Simulation summary

Task: estimate the r2SCAN+D3(BJ) result for rhodium dioxide (R-3m, No. 166) (constrained to the CoO2 lattice).
Answer: magnetization M 0.33 μ_B/atom

Q: What does GGA-PBEsol give for Sn2Mn2Lu (I4/mmm, No. 139) (biaxially strained by -4.5% in the (100) plane) (remark: not the ground state)?
A: The magnetization M is 0.00 μ_B/atom.

Task: estimate the GGA-PBEsol result for PtCr (P4/mmm, No. 123) (uniaxially strained by -2% along [001]).
Answer: magnetization M 0.00 μ_B/atom

Q: What does sX-LDA give for SrFeBi2O6 (R3) (spins up-up-down)?
A: The magnetization M is 0.13 μ_B/atom.

Task: estimate the HSE result for MnAlSb2O8 (Cmmm, No. 65) (constrained to the CrMnSb2O8 lattice).
Answer: magnetization M 0.33 μ_B/atom

Q: What does DFT-LDA give for CoIrHfSc (F-43m, No. 216) (+2% biaxial (110) strain at constant perpendicular cell length)?
A: The magnetization M is 0.12 μ_B/atom.

Task: estimate the r2SCAN+rVV10 result for VMnSc2O6 (R3, No. 146).
Answer: magnetization M 0.60 μ_B/atom

Q: What does GGA-PBEsol give for WMoRb2Cl12 (R-3m, No. 166)?
A: The magnetization M is 0.12 μ_B/atom.

Q: What does GGA-PBEsol give for Gd2S2Te (P-3m1, No. 164)?
A: The magnetization M is 2.80 μ_B/atom.

Q: What does GGA-PBEsol give for RuTi2PbO6 (Fm-3m, No. 225) (8 GPa)?
A: The magnetization M is 0.40 μ_B/atom.

Q: What does r²SCAN give for Ru3PuB2 (P6/mmm, No. 191)?
A: The magnetization M is 0.67 μ_B/atom.

Task: estimate the GGA-PBEsol result for SiMnSe4 (C2/m).
Answer: magnetization M 0.48 μ_B/atom

Q: What does GGA-PBEsol give for TaCo2 (Fd-3m) (at 12 GPa)?
A: The magnetization M is 0.15 μ_B/atom.

Task: estimate the GGA-PBEsol result for Fe2Sb3 (R-3c, No. 167) (biaxially strained by +0.75% in the (0001) plane).
Answer: magnetization M 0.19 μ_B/atom

Q: What does GAM give for TaCo5 (Cmmm) (spins alternating (100) planes)?
A: The magnetization M is 0.00 μ_B/atom.

Q: What does GGA-PBEsol give for NiPtCo4 (P-6m2, No. 187)?
A: The magnetization M is 1.30 μ_B/atom.

Q: What does mBEEF give for MnCo4MgAl2 (Pmmm)?
A: The magnetization M is 0.74 μ_B/atom.

Task: estimate the GGA-PBEsol result for Ni4CoFe3 (C2/m, No. 12) (remark: doubtful).
Answer: magnetization M 1.49 μ_B/atom

Task: estimate the GGA-PBEsol result for Ni4PdCo2Pt (Pmmm, No. 47) (uniaxially strained by -1% along [100]).
Answer: magnetization M 0.88 μ_B/atom

Q: What does HSE give for WMoTiO9 (P4mm, No. 99)?
A: The magnetization M is 0.17 μ_B/atom.

Q: What does DFT-LDA give for InCo6Ni (P4/mmm, No. 123) (constrained to the NiCo6Al lattice)?
A: The magnetization M is 1.06 μ_B/atom.

Q: What does SCAN+rVV10 give for MnLiKCl6 (P312, No. 149)?
A: The magnetization M is 0.33 μ_B/atom.

Q: What does vdW-DF2 give for AgNiPd6 (P4/mmm, No. 123) (remark: doubtful)?
A: The magnetization M is 0.16 μ_B/atom.

Task: estimate the HSE result for MnPt (P4/mmm, No. 123) (uniaxially strained by +1.5% along [100]).
Answer: magnetization M 0.00 μ_B/atom

Task: estimate the PBEsol+SOC result for Mn2BaPSb (I4mm, No. 107) (AFM, alternating (110) planes).
Answer: magnetization M 0.39 μ_B/atom

Task: estimate the GGA-PBEsol result for FeSc2BaO6 (R-3, No. 148).
Answer: magnetization M 0.20 μ_B/atom

Q: What does r²SCAN give for Ni5Fe3 (R-3m, No. 166) (7.5 GPa)?
A: The magnetization M is 1.48 μ_B/atom.

Q: What does HSE give for Pd7Fe (Fm-3m, No. 225) (+2.25% biaxial (110) strain at constant perpendicular cell length)?
A: The magnetization M is 0.74 μ_B/atom.

Task: estimate the N12 result for Co6Cu2AgAl6 (Fmmm).
Answer: magnetization M 0.41 μ_B/atom

Task: estimate the r²SCAN result for Ba3Mn2FeO9 (P3m1) (-0.75% biaxial strain in the (0001) plane).
Answer: magnetization M 0.27 μ_B/atom

Q: What does MS0 give for FeMo5 (C2/m, No. 12)?
A: The magnetization M is 0.38 μ_B/atom.

Q: What does BEEF-vdW give for BiIn2IrO8 (Cmmm, No. 65) (biaxially strained by +1.6% in the (001) plane)?
A: The magnetization M is 0.15 μ_B/atom.